Calculated properties

a-Ga-Zn-O (cation ratio Ga:Zn = 1:5), Zn atom (bonded to 4 O; 3.60 Å from the defect) at an O vacancy (charge 0; the missing O was bonded to 4 Zn; nearest metals Zn at 1.3 Å, Zn at 1.7 Å, Zn at 1.8 Å, Zn at 2.9 Å and Zn at 3.5 Å) by HSE06 on r2SCAN geometries (remark: such values missed their lab check; a learned potential made the glass) → ⁶⁷Zn NQCC (C_Q) 14.8 MHz
amorphous In-Ga-Zn oxide (In:Ga:Zn = 2:1:3), Zn atom (bonded to 4 O at 1.91 to 2.17 Å), defect-free, quenched sample 5 by r2SCAN meta-GGA (remark: such values missed their lab check; a learned potential made the glass) → ⁶⁷Zn NQCC (C_Q) -27.6 MHz, EFG asymmetry parameter η 0.70
a-In-Zn-O (cation ratio In:Zn = 1:1), Zn atom (bonded to 4 O; 3.42 Å from the defect) at interstitial H (charge -1; as H on metal; nearest metals Zn at 1.6 Å, In at 2.0 Å, Zn at 2.4 Å, Zn at 2.7 Å and Zn at 3.1 Å) by HSE06 on r2SCAN geometries (remark: such values missed their lab check; a learned potential made the glass; usually not the lowest form at this charge; includes a lasting rearrangement of the glass; the sign means little, as η is near 1) → ⁶⁷Zn NQCC (C_Q) -14.7 MHz
a-In-Zn-O (cation ratio In:Zn = 2:1), Zn atom (bonded to 4 O; 3.55 Å from the defect) at interstitial H (charge -1; as H on metal; nearest metals Zn at 1.6 Å, Zn at 2.4 Å, In at 2.7 Å, In at 3.3 Å and In at 3.4 Å) by r2SCAN meta-GGA (remark: such values missed their lab check; a learned potential made the glass; usually not the lowest form at this charge; the sign means little, as η is near 1) → ⁶⁷Zn NQCC (C_Q) 20.0 MHz, EFG asymmetry parameter η 0.97
a-InGaZnO (In:Ga:Zn = 3:2:1), Zn atom (bonded to 4 O; 3.98 Å from the defect) at an O vacancy (charge +2; the missing O was bonded to 1 In and 2 Ga; nearest metals In at 2.3 Å, Ga at 2.3 Å, Ga at 2.4 Å, In at 2.9 Å and In at 3.4 Å) by LAK on r2SCAN geometries (remark: such values missed their lab check; a learned potential made the glass; includes a lasting rearrangement of the glass) → ⁶⁷Zn NQCC (C_Q) 26.2 MHz
amorphous Ga-Zn oxide (Ga:Zn = 1:2), Zn atom (bonded to 4 O at 1.93 to 2.07 Å), defect-free, quenched sample 7 by HSE06 on r2SCAN geometries (remark: such values missed their lab check; a learned potential made the glass) → ⁶⁷Zn NQCC (C_Q) 15.8 MHz
amorphous In-Ga-Zn oxide (In:Ga:Zn = 1:3:6), Zn atom (with a share of the trapped electrons; neighbours O at 2.00, 2.04 and 2.09 Å; nearest metal Ga at 2.37 Å; 5.36 Å from the defect) at an O vacancy holding one H (charge -1; as H on metal; the missing O was bonded to 2 Ga and 2 Zn; nearest metals Zn at 1.8 Å, Zn at 2.2 Å, Ga at 2.7 Å, Ga at 3.1 Å and Ga at 3.4 Å) by HSE06 on r2SCAN geometries (remark: such values missed their lab check; a learned potential made the glass; it may ionize in a larger cell; metals trap two of the electrons, and in HSE06 such forms are almost never as stable as charge +1) → ⁶⁷Zn NQCC (C_Q) 31.4 MHz, EFG asymmetry parameter η 0.57
a-Ga-Zn-O (cation ratio Ga:Zn = 2:1), Zn atom (bonded to 5 O and 1 H; to 5 O without the defect; 1.82 Å from the defect) at interstitial H (charge -1; as H on metal; nearest metals Ga at 1.6 Å, Zn at 1.8 Å, Ga at 2.9 Å, Ga at 3.2 Å and Zn at 3.2 Å) by LAK on r2SCAN geometries (remark: such values missed their lab check; a learned potential made the glass; usually not the lowest form at this charge) → ⁶⁷Zn NQCC (C_Q) -22.1 MHz
a-Ga-Zn-O (cation ratio Ga:Zn = 1:1), Zn atom (bonded to 4 O; 3.57 Å from the defect) at an O vacancy holding one H (charge +1; as H on metal; the missing O was bonded to 2 Ga and 2 Zn; nearest metals Ga at 1.8 Å, Ga at 2.1 Å, Zn at 2.4 Å, Zn at 2.4 Å and Zn at 3.5 Å) by r2SCAN meta-GGA (remark: such values missed their lab check; a learned potential made the glass; the sign means little, as η is near 1) → ⁶⁷Zn NQCC (C_Q) 13.2 MHz, EFG asymmetry parameter η 0.99
a-InGaZnO (In:Ga:Zn = 5:1:6), Zn atom (bonded to 5 O; 3.32 Å from the defect) at interstitial H (charge -1; as H on metal; nearest metals Zn at 1.7 Å, In at 1.9 Å, Zn at 2.2 Å, Zn at 3.3 Å and Zn at 3.3 Å) by LAK on r2SCAN geometries (remark: such values missed their lab check; a learned potential made the glass; usually not the lowest form at this charge) → ⁶⁷Zn NQCC (C_Q) -25.5 MHz
a-In-Zn-O (cation ratio In:Zn = 1:2), Zn atom (bonded to 3 O and 1 H; to 4 O without the defect; 1.94 Å from the defect) at an O vacancy holding two H (charge +2; as one H on metal and a hydroxyl; the missing O was bonded to 1 In and 3 Zn; nearest metals Zn at 1.9 Å, Zn at 2.0 Å, In at 2.2 Å, Zn at 2.2 Å and Zn at 2.8 Å) by HSE06 on r2SCAN geometries (remark: such values missed their lab check; a learned potential made the glass) → ⁶⁷Zn NQCC (C_Q) 37.2 MHz
a-In-Zn-O (cation ratio In:Zn = 1:3), Zn atom (bonded to 4 O; 2.94 Å from the defect) at an O vacancy (charge +2; the missing O was bonded to 4 Zn; nearest metals Zn at 1.9 Å, Zn at 2.1 Å, Zn at 2.4 Å, Zn at 2.9 Å and Zn at 2.9 Å) by r2SCAN meta-GGA (remark: such values missed their lab check; a learned potential made the glass; the sign means little, as η is near 1) → ⁶⁷Zn NQCC (C_Q) 19.6 MHz, EFG asymmetry parameter η 0.93
a-InGaZnO (In:Ga:Zn = 1:1:4), Zn atom (bonded to 3 O; to 4 O without the defect; 3.82 Å from the defect) at interstitial H (charge -1; as a hydroxyl; nearest metals Zn at 2.5 Å, Zn at 2.5 Å, In at 2.7 Å, Zn at 2.7 Å and Zn at 2.8 Å) by HSE06 on r2SCAN geometries (remark: such values missed their lab check; a learned potential made the glass; metals trap two of the electrons, and in HSE06 such forms are almost never as stable as charge +1; includes a lasting rearrangement of the glass) → ⁶⁷Zn NQCC (C_Q) 50.8 MHz
amorphous In-Ga-Zn oxide (In:Ga:Zn = 1:4:1), Zn atom (bonded to 4 O; to 5 O without the defect; 3.86 Å from the defect) at an O vacancy (charge +2; the missing O was bonded to 3 Ga; nearest metals Ga at 2.3 Å, Ga at 2.3 Å, Ga at 2.9 Å, Zn at 3.0 Å and Ga at 3.0 Å) by HSE06 on r2SCAN geometries (remark: such values missed their lab check; a learned potential made the glass; includes a lasting rearrangement of the glass) → ⁶⁷Zn NQCC (C_Q) 17.4 MHz
amorphous In-Zn oxide (In:Zn = 5:1), Zn atom (bonded to 4 O; to 5 O without the defect; 2.84 Å from the defect) at interstitial H (charge +1; as a hydroxyl; nearest metals In at 2.6 Å, In at 2.6 Å, In at 2.6 Å, In at 2.8 Å and Zn at 2.8 Å) by LAK on r2SCAN geometries (remark: such values missed their lab check; a learned potential made the glass; includes a lasting rearrangement of the glass) → ⁶⁷Zn NQCC (C_Q) -22.5 MHz
a-In-Zn-O (cation ratio In:Zn = 1:5), Zn atom (bonded to 4 O at 1.92 to 2.07 Å), non-defective cell, melt-quench realization 4 by HSE06 on r2SCAN geometries (remark: such values missed their lab check; a learned potential made the glass) → ⁶⁷Zn NQCC (C_Q) 16.8 MHz
amorphous In-Ga-Zn oxide (In:Ga:Zn = 1:3:2), Zn atom (bonded to 5 O; 3.84 Å from the defect) at an O vacancy holding one H (charge +1; as H on metal; the missing O was bonded to 2 Ga and 2 Zn; nearest metals Zn at 1.7 Å, Ga at 1.9 Å, Ga at 2.3 Å, Zn at 2.4 Å and Ga at 3.4 Å) by r2SCAN meta-GGA (remark: such values missed their lab check; a learned potential made the glass) → ⁶⁷Zn NQCC (C_Q) -9.1 MHz, EFG asymmetry parameter η 0.48
amorphous InGaZnO4, Zn atom (bonded to 4 O; to 3 O without the defect; 2.56 Å from the defect) at interstitial H (charge +1; as a hydroxyl; nearest metals Zn at 2.6 Å, In at 2.6 Å, Ga at 2.6 Å, In at 2.7 Å and Zn at 2.8 Å) by r2SCAN meta-GGA (remark: such values missed their lab check; a learned potential made the glass; includes a lasting rearrangement of the glass) → ⁶⁷Zn NQCC (C_Q) 18.8 MHz, EFG asymmetry parameter η 0.58